Calculated properties

We ran r²SCAN on r²SCAN+rVV10 geometries on one CO molecule in low-density a-SiO2 (remark: not checked against measurements; the glass is a bond-switching model) and found that its insertion energy at the most favorable site (from the gas phase, negative when bound, median across 5 cells) is -0.12 eV.